Computed values

We ran DFT (r2SCAN) on CuCd2InSe4 (Cm) and found that its formation energy from the elements is -0.6 eV per atom.
We ran vdW-DF-C09 on RbIrAsO$_{6}$ (P312) (remark: doubtful: it includes the strain energy of another functional's geometry) and found that its formation energy from the elements is -1.3 eV per atom.